Computed values

a mean-field microkinetic model on optB88-vdW//rev-vdW-DF2 (worse than guessing on published processes) gives the RhCp(C2H4)2/HCOOH thermal ALD process for Rh on Rh(211) (doses: 10 Pa for 2 s then 100 Pa for 10 s, with 5 s purges) (remark: this model missed its lab check; every site acts as a step edge in the model; the precursor already loosens a ligand as it lands; the model has no sink for the precursor's carbon, so any that stays limits growth; no sign that the precursor is stable) an upper temperature limit of the ALD window (scanned from 50 to 400 °C) of 400 °C.
a mean-field microkinetic model on rev-vdW-DF2 (worse than guessing on published processes) predicts that thermal ALD of Mo on Mo(110) using Mo(PhMe)2 followed by H₂O₂ (doses: 10 Pa for 2 s then 100 Pa for 10 s, with 5 s purges) (remark: this model missed its lab check; depends on steps whose barriers are unknown; the model has no sink for the precursor's carbon, so any that stays limits growth; no sign that the precursor is stable; saturation is unsure, as dense layers rebuild the surface; rests on which adsorbates are assumed to crowd each other; the precursor may go on decomposing, so the real window may end far lower; the film may be impure) has an upper temperature limit of the ALD window (scanned from 50 to 400 °C) of 400 °C.
a mean-field microkinetic model on rev-vdW-DF2 (worse than guessing on published processes) gives plasma-free ALD of Ru metal on Ru(0001) with 1,1'-diethylruthenocene and HCOOH (doses: 10 Pa for 2 s then 100 Pa for 10 s, with 5 s purges) (remark: this model missed its lab check; the model has no sink for the precursor's carbon, so any that stays limits growth; no sign that the precursor is stable; rests on which adsorbates are assumed to crowd each other; the precursor may go on decomposing, so the real window may end far lower; the film may be impure) an upper temperature limit of the ALD window (scanned from 50 to 400 °C) of 400 °C.
a mean-field microkinetic model on rev-vdW-DF2 (worse than guessing on published processes) gives thermal Ir ALD on Ir(111) using Ir(EtCp)(CO)2 followed by O₃ (doses: 10 Pa for 2 s then 100 Pa for 10 s, with 5 s purges) (remark: this model missed its lab check; the precursor already loosens a ligand as it lands; the model has no sink for the precursor's carbon, so any that stays limits growth; no sign that the precursor is stable; saturation is unsure, as dense layers rebuild the surface; rests on which adsorbates are assumed to crowd each other; the precursor may go on decomposing, so the real window may end far lower; the film may be impure) an upper temperature limit of the ALD window (scanned from 50 to 400 °C) of 400 °C.